DFT results

MoPd (Pmma) by r2SCAN+rVV10 → DOS within ~0.2 eV of E_F 0.757 states/eV per atom, mean Fermi velocity ⟨v_F⟩ 3.861 10⁵ m/s
1T-PdSe2 (P-3m1), at 20 GPa by DFT-r2SCAN → DOS within ~0.2 eV of E_F 0.387 states/eV per atom, mean Fermi velocity ⟨v_F⟩ 6.685 10⁵ m/s
Ga5N2As3 (R3m) by DFT-r2SCAN → DOS within ~0.2 eV of E_F 0.086 states/eV per atom
PdIn2 (I4/mcm) by DFT (LDA) (remark: doubtful) → DOS within ~0.2 eV of E_F 0.368 states/eV per atom